Simulation summary

| compound | space group | system | theory | remark | E − E$_{FM}$ (reference started ferromagnetic) [meV per Fe atom] |
|---|---|---|---|---|---|
| PtPd3Fe4 | I4/mmm | spins alternating (110) planes | rMS-RPBEl | doubtful: it includes the strain energy of another functional's geometry | 59.54 |
| FeLiI$_{4}$ | P2/m, No. 10 | spins alternating (010) planes | MS1 | doubtful: it includes the strain energy of another functional's geometry | -38.48 |
| TaFeTe$_{3}$ | P2$_{1}$/m, No. 11 | spins alternating (010) planes | LDA | doubtful: it includes the strain energy of another functional's geometry | 69.97 |
| Fe$_{2}$WNb$_{3}$ | P4/mmm, No. 123 | spins alternating (110) planes | SCAN | doubtful: it includes the strain energy of another functional's geometry | 75.53 |
| Fe$_{4}$PtZr$_{5}$ | P4/mmm, No. 123 | spins alternating (110) planes | r²SCAN | doubtful: it includes the strain energy of another functional's geometry | 107.0 |
| ordered Ta$_{0.25}$Nb$_{0.75}$Fe$_{2}$ | R3m, No. 160 | no spin | LDA | doubtful: it includes the strain energy of another functional's geometry | -155.7 |
| FeWTa$_{2}$ | P4/mmm, No. 123 | no spin | BLYP+SOC | doubtful: it includes the strain energy of another functional's geometry | 57.62 |
| FeS6F2 | P-1 | spins alternating (010) planes | MS0 | doubtful: it includes the strain energy of another functional's geometry | 2.00 |
| FeGe2 | P4/mmm | no spin | WC | doubtful: it includes the strain energy of another functional's geometry | 2.31 |
| Ga$_{2}$Fe$_{12}$SiGe | I4/mmm, No. 139 | no spin | r²SCAN | doubtful: it includes the strain energy of another functional's geometry | 748.5 |
| PtFeF$_{6}$ | P$\bar{3}$1c, No. 163 | no spin | LDA | doubtful: it includes the strain energy of another functional's geometry | 664.2 |
| FeGaIn | Pmmm | no spin | r²SCAN | doubtful: it includes the strain energy of another functional's geometry | 248.2 |
| Fe8Au | Immm | spins alternating (001) planes | MS-PBEl | doubtful: it includes the strain energy of another functional's geometry | 218.1 |
| PbFe$_{5}$ | P$\bar{3}$m1, No. 164 | no spin | LDA | doubtful: it includes the strain energy of another functional's geometry | 243.6 |
| FeCs$_{2}$BrF$_{6}$ | I4/mmm, No. 139 | spins alternating (101) planes | PBEsol+SOC | doubtful: it includes the strain energy of another functional's geometry | -150.2 |
| SnFeLaBaO$_{6}$ | Pc, No. 7 | no spin | vdW-DF2 | doubtful: it includes the strain energy of another functional's geometry | 1568 |
| Au$_{8}$Fe$_{3}$ | C2/m, No. 12 | no spin | r²SCAN | - | 1963 |
| AuFe | R$\bar{3}$m, No. 166 | no spin | PBEsol | doubtful | 698.7 |
| Fe3Si4 | C2/m | no spin | LDA | doubtful: it includes the strain energy of another functional's geometry | -87.33 |
| Fe$_{2}$La$_{2}$O$_{3}$S$_{2}$ | I4/mmm, No. 139 | no spin | PBEsol | doubtful | 361.5 |
| Fe3Pd5 | Cmmm | no spin | LAK | doubtful: it includes the strain energy of another functional's geometry | 2530 |
| HgZnPd$_{12}$Fe$_{2}$ | I4/mmm, No. 139 | no spin | SOGGA11 | doubtful: it includes the strain energy of another functional's geometry | 1204 |
| AuPd$_{6}$Fe$_{2}$ | Fmmm, No. 69 | spins alternating (100) planes | r2SCAN-L | doubtful: it includes the strain energy of another functional's geometry | 108.2 |
| FeSr$_{2}$AsO$_{6}$ | I4/m, No. 87 | spins alternating (101) planes | r²SCAN | doubtful: it includes the strain energy of another functional's geometry | -56.64 |
| Fe$_{6}$BP$_{2}$ | P$\bar{6}$2m, No. 189 | no spin | r2SCAN-L | doubtful: it includes the strain energy of another functional's geometry | 307.9 |
| Fe$_{7}$Pd$_{3}$ | C2/m, No. 12 | no spin | r2SCAN+rVV10 | doubtful: it includes the strain energy of another functional's geometry | 1092 |
| Pt$_{4}$Fe$_{5}$ | I4/mmm, No. 139 | no spin | TM | doubtful: it includes the strain energy of another functional's geometry | 454.1 |
| FeLa$_{2}$BaS$_{5}$ | I4/mcm, No. 140 | no spin | r²SCAN | - | 1714 |
| Fe$_{3}$Ta$_{2}$Zr | P4/mmm, No. 123 | spins alternating (110) planes | LDA | doubtful: it includes the strain energy of another functional's geometry | 10.51 |
| Fe6AlGe | P-6m2 | no spin | HISS | doubtful: it includes the strain energy of another functional's geometry | 2371 |
| CsFeI3 | P63/mmc | no spin | PBEsol | doubtful: two programs disagree under PBEsol | 588.2 |
| FeCdC$_{2}$O$_{6}$ | R$\bar{3}$, No. 148 | spins alternating (10-11) planes | PBEsol | doubtful: the cells may be in different spin or electronic states, so their differences needn't come from the stated change | -31.57 |